formula & space group & theory & result \\
\hline
orthorhombic RhYZr & Pmmn, no. 59 & r²SCAN & ħω_p 3.44 eV; RMS Fermi velocity 3.69 ×10⁵ m/s; product of electrical resistivity ρ and carrier mean free path λ 16.7 ×10⁻¹⁶ Ω m²; min. plasma freq. 1.64 eV; maximum plasma energy ħω_p 4.17 eV; resistivity–mean free path product along the best axis 12.3 ×10⁻¹⁶ Ω m² \\
tetragonal Au2CaSr2 & P4/mbm, no. 127 & r²SCAN & ħω_p 2.95 eV; RMS Fermi velocity 3.78 ×10⁵ m/s; product of electrical resistivity ρ and carrier mean free path λ 23.1 ×10⁻¹⁶ Ω m² \\